Simulation summary

Within r2SCAN meta-GGA, the 197Au Mössbauer spectrum of CaAu4Ga2 (I4/mmm) is found to have a QS(Au) of 1.24 mm/s, a principal component of the electric field gradient at the gold site of 10.4 ×10²¹ V/m² and an EFG asymmetry (Au) of 0.85.
The 193Ir Mössbauer spectrum of Zr3IrGa5 (P-62m) was studied in r2SCAN meta-GGA, where its QS(Ir) equals 0.33 mm/s, its principal component of the electric field gradient at the iridium site equals 2.14 ×10²¹ V/m² and its EFG asymmetry (Ir) equals 0.00.
Ir-193 Mossbauer data on MgIr4Si6 (I-42m, #121) was studied in r2SCAN meta-GGA, where its QS(Ir) equals -0.84 mm/s, its principal component of the electric field gradient at the iridium site equals -5.08 ×10²¹ V/m² and its EFG asymmetry (Ir) equals 0.70.
Within r2SCAN+rVV10, the 197Au Mössbauer spectrum of Fr3Rb2AuSb2 (R-3m) is found to have a QS(Au) of -5.42 mm/s, a principal component of the electric field gradient at the gold site of -51.1 ×10²¹ V/m² and an EFG asymmetry (Au) of 0.00.
Within r2SCAN meta-GGA, the 193Ir Mössbauer spectrum of Fe2IrPd2Pt2 (C2/m) is found to have a QS(Ir) of -0.45 mm/s, a principal component of the electric field gradient at the iridium site of -2.76 ×10²¹ V/m² and an EFG asymmetry (Ir) of 0.65.
The 197Au Mössbauer spectrum of LaAuSi2 (Cmcm) was studied in r2SCAN meta-GGA, where its QS(Au) equals -0.33 mm/s, its principal component of the electric field gradient at the gold site equals -3.02 ×10²¹ V/m² and its EFG asymmetry (Au) equals 0.52.
Within r2SCAN meta-GGA, Ir-193 Mossbauer data on Ca2TiIr3 (P6_3/mmc, #194) is found to have a QS(Ir) of 5.87 mm/s, a principal component of the electric field gradient at the iridium site of 37.0 ×10²¹ V/m² and an EFG asymmetry (Ir) of 0.41.
Within r2SCAN meta-GGA, Au-197 Mossbauer data on NbMnAu2 (P4/mmm, #123) is found to have a QS(Au) of -0.96 mm/s, a principal component of the electric field gradient at the gold site of -9.05 ×10²¹ V/m² and an EFG asymmetry (Au) of 0.00.
Within r2SCAN meta-GGA, Ir-193 Mossbauer data on NbNiIrAl (I-4m2, #119) is found to have a QS(Ir) of -1.10 mm/s, a principal component of the electric field gradient at the iridium site of -7.15 ×10²¹ V/m² and an EFG asymmetry (Ir) of 0.00.
Within r2SCAN+rVV10, Au-197 Mossbauer data on SrYAuTe3 (Pnma, #62) is found to have a QS(Au) of 0.48 mm/s, a principal component of the electric field gradient at the gold site of 4.45 ×10²¹ V/m² and an EFG asymmetry (Au) of 0.30.
Within r2SCAN meta-GGA, Ir-193 Mossbauer data on Cs2PdIrO6 (P-3m1, #164) is found to have a QS(Ir) of -0.38 mm/s, a principal component of the electric field gradient at the iridium site of -2.45 ×10²¹ V/m² and an EFG asymmetry (Ir) of 0.00.
Within r2SCAN meta-GGA, the 197Au Mössbauer spectrum of Ba3Rh2Au2 (C2/m) is found to have a QS(Au) of -2.69 mm/s, a principal component of the electric field gradient at the gold site of -25.0 ×10²¹ V/m² and an EFG asymmetry (Au) of 0.30.
Au-197 Mossbauer data on Pd5PtAu2 (Pbam, #55) was studied in r2SCAN meta-GGA, where its QS(Au) equals 0.08 mm/s, its principal component of the electric field gradient at the gold site equals 0.72 ×10²¹ V/m² and its EFG asymmetry (Au) equals 0.24.
Au-197 Mossbauer data on SrCaAu2 (P4/mmm, #123) was studied in r2SCAN meta-GGA, where its QS(Au) equals -0.21 mm/s, its principal component of the electric field gradient at the gold site equals -2.02 ×10²¹ V/m² and its EFG asymmetry (Au) equals 0.00.
Within r2SCAN meta-GGA, Ir-193 Mossbauer data on Ba3IrC4 (C2/m, #12) is found to have a QS(Ir) of -12.00 mm/s, a principal component of the electric field gradient at the iridium site of -77.7 ×10²¹ V/m² and an EFG asymmetry (Ir) of 0.09.
Ir-193 Mossbauer data on Mo2Rh5Ir (Amm2, #38) was studied in r2SCAN meta-GGA, where its QS(Ir) equals -0.72 mm/s, its principal component of the electric field gradient at the iridium site equals -4.35 ×10²¹ V/m² and its EFG asymmetry (Ir) equals 0.66.
Ir-193 Mossbauer data on Ba3CdIrO6 (R-3c, #167) was studied in r2SCAN meta-GGA, where its QS(Ir) equals -4.24 mm/s, its principal component of the electric field gradient at the iridium site equals -27.2 ×10²¹ V/m² and its EFG asymmetry (Ir) equals 0.23.
Within r2SCAN meta-GGA, Ir-193 Mossbauer data on Sc6IrZn3 (P2_1/m, #11) is found to have a QS(Ir) of -1.89 mm/s, a principal component of the electric field gradient at the iridium site of -12.0 ×10²¹ V/m² and an EFG asymmetry (Ir) of 0.38.
The 193Ir Mössbauer spectrum of NdIrIn2 (Cmcm) was studied in r2SCAN meta-GGA, where its QS(Ir) equals 2.27 mm/s, its principal component of the electric field gradient at the iridium site equals 13.9 ×10²¹ V/m² and its EFG asymmetry (Ir) equals 0.61.
The 193Ir Mössbauer spectrum of Sr2IrZn6 (P-3m1) was studied in r2SCAN meta-GGA, where its QS(Ir) equals -0.23 mm/s, its principal component of the electric field gradient at the iridium site equals -1.49 ×10²¹ V/m² and its EFG asymmetry (Ir) equals 0.00.
Au-197 Mossbauer data on Ca4AuN2 (Cmcm, #63) was studied in r2SCAN meta-GGA, where its QS(Au) equals 2.32 mm/s, its principal component of the electric field gradient at the gold site equals 19.9 ×10²¹ V/m² and its EFG asymmetry (Au) equals 0.79.
Au-197 Mossbauer data on Sc2RhAu (P4/mmm, #123) was studied in r2SCAN meta-GGA, where its QS(Au) equals -0.19 mm/s.
Au-197 Mossbauer data on PdAuBi4 (I4/mcm, #140) was studied in r2SCAN+rVV10, where its QS(Au) equals -0.29 mm/s, its principal component of the electric field gradient at the gold site equals -2.76 ×10²¹ V/m² and its EFG asymmetry (Au) equals 0.00.
Au-197 Mossbauer data on Ba2Pd4AuSn3 (P-4m2, #115) was studied in r2SCAN meta-GGA, where its QS(Au) equals 1.39 mm/s, its principal component of the electric field gradient at the gold site equals 13.2 ×10²¹ V/m² and its EFG asymmetry (Au) equals 0.00.